Computed values

Compound, Symmetry, System, Theory, Remark, Result
As substituting for the Si of a Si dangling bond with three N back-bonds near the interface of Si3N4 on the polar faces of GaN, -, "amorphous Si3N4 on GaN(000-1) (N face), interface no. 2, 5.1 Å from the interface into the Si3N4", DFT (r2SCAN), one site in one model; the same calculation in HSE06 missed its lab check, (0/-1) charge transition level above the VBM of GaN 2.08 eV
amorphous SiO2 with a surface concentration of 1.4 free –OH sites/nm², -, "etch step (*O)3SiF + HF(g) → (*O)2SiF2 + *OH (HF breaking the Si-O back bond, with a neighbouring group of the surface as the proton's relay), attack on the 1.63 Å bond of the Si with pre-reaction bonds to F (1.58 Å) and O (1.63, 1.63, 1.65 Å), in a cell of 1.45 nm²", RPBE//r²SCAN+rVV10, "not checked against measurements; one patch of a glass that a learned potential made; one site of one small amorphous model; other bonds change too; the surface is metastable, as it has a lower form", energy change on forming the product from the separated reactants -0.70 eV
the reaction Al(Me-amd)Cl* → AlCl* + Me-amd* on Al/Cu-terminated θ-CuAl2(101), -, "Me-amd: N,N'-dimethylacetamidinate", rev-vdW-DF2, this method puts whole depositions too far uphill, reaction energy for separately adsorbed reactants and products 0.30 eV
rhombohedral bismuth selenide, R-3m, Ta interstitial defect, r²SCAN+rVV10 with HSE06 band edges, a lower state may be missing; a further charge may be stable; this method missed its lab check, most positive stable charge state 5 e; lowest thermodynamically stable charge state 2 e
Be at an Ru site in a-Ru50Ti50, -, averaged over sites, RPBE on r²SCAN geometries, the same calculation in r2SCAN missed its lab check; a learned potential made the glass; sites were chosen for an easy hop of the host's atom, "vacancy-mechanism activation energy referenced to Ru self-diffusion, ΔE_m − E_b with E_b positive for attraction 0.16 eV"
SiO2/Si3N4, -, Si atom (bonded to 4 N at 1.69 to 2.03 Å; 2.9 Å from the defect's centre; 5.2 Å into the amorphous Si3N4 from the other interface) at an N vacancy (charge +1; 5.8 Å into the amorphous Si3N4 from the interface) in a stack, PBEsol ΔSCF on HSE06 geometries, atoms' shifts narrowly missed their lab check; one small model of the interface; atoms move off their sites; a lower structure may be missing; the frozen core made Si's shifts 12% too large in test molecules, "Si 2p CLS vs. mean BE inside defect-free a-Si3N4 1.05 eV; initial-state part of ΔE_B(Si 2p) w.r.t. the mean E_B of interior sites in amorphous Si3N4 with the defect absent 1.19 eV; Si 2p final-state shift, referenced to the mean peak position in the interior of the pristine amorphous Si3N4 -0.14 eV"
amorphous Ga2O3, -, "O atom (of a hydroxyl; neighbours Ga at 1.87 Å (which has 4 O), Ga at 1.98 Å (5 O); H at 0.983 Å; 0.98 Å from the defect) at interstitial H (charge +1; as a hydroxyl; nearest metals Ga at 2.4 Å, Ga at 2.5 Å, Ga at 2.8 Å, Ga at 3.0 Å and Ga at 3.1 Å), 1 eV smearing, energy calibration from the experimental ZnO peak position", LAK with a full core hole on r²SCAN geometries, not checked against measurements; a learned potential made the glass; includes a lasting rearrangement of the glass, O K-edge XAS peak cross-section (1st of 2 peaks) 1.25 Mb; O K-edge absorption cross section at the 2nd of 2 peaks 1.21 Mb
amorphous indium-zinc oxide (2:1 In:Zn), -, "O atom (neighbours Zn at 1.88 Å (which has 4 O), Zn at 2.01 Å (5 O), In at 2.12 Å (6 O); 2.95 Å from the defect) at an O vacancy (charge +2; the missing O was bonded to 2 In and 1 Zn; nearest metals In at 2.1 Å, Zn at 2.4 Å, In at 3.0 Å, Zn at 3.0 Å and In at 3.2 Å), 1 eV smearing, energy calibration from the experimental ZnO peak position", r²SCAN with half a core hole, such values missed their lab check; a learned potential made the glass; includes a lasting rearrangement of the glass, onset energy of the oxygen K-edge NEXAFS spectrum at the 0.25 Mb level 530.84 eV; centre of gravity of the oxygen K-edge X-ray absorption spectrum over 528–548 eV 538.57 eV; photon energy of the 1st of 4 absorption maxima at the oxygen K edge 534.1 eV; position of the 2nd of 4 oxygen K-edge absorption peaks 536.6 eV; O K-edge XAS peak energy E_peak (3rd of 4) 539.0 eV; O K-edge XANES peak energy (peak 4 of 4) 544.4 eV
rutile GeO2 (P42/mnm) with Mo on 2.08% of the Ge sites (7.5×10²⁰ cm⁻³), -, "periodic array of neutral dopants, at the undoped r2SCAN lattice, no spin-orbit coupling", DFT (r2SCAN), not checked against measurements, total magnetic moment per dopant 2 μ_B; local spin moment m_Mo 1.66 μ_B; magnetic moment on the ligands of Mo 0.05 μ_B
amorphous In-Ga-Zn-O (In:Ga:Zn = 3:2:1), -, "In atom (bonded to 6 O at 2.08 to 2.31 Å), melt-quench model no. 5, without defects", HSE06 on r²SCAN geometries, "such values missed their lab check, which had only other elements; a learned potential made the glass", ¹¹⁵In quadrupolar coupling constant C_Q 243 MHz
"Si4O6 cage with one Si(OH)-O corner and H on the rest + H3PO4 (aq), Si-O bond cleavage (model of SiO2)", -, "3 extra explicit H2O, [etchant] = 1 M, associative pathway", ωB97M-V/SMD//B3LYP-D4, this method missed its lab check, "gas-phase ΔE_el part of the activation Gibbs energy at 25 °C -48.2 kJ/mol; continuum solvation contribution to ΔG‡ at 25 °C 40.1 kJ/mol; ZPE correction to the activation free energy at 25 °C 5.5 kJ/mol; thermal enthalpy contribution to the Gibbs free energy of activation at 25 °C -4.2 kJ/mol; entropic component of the activation free energy (−TΔS, 25 °C) 65.0 kJ/mol"
single Ni atom adsorbed on the Al(111) surface at a biaxial tensile strain of 1.5%, -, -, r²SCAN+rVV10, not checked against measurements, activation energy for adatom hopping along the easiest direction 0.092 eV; activation energy for adatom exchange with a surface atom 0.090 eV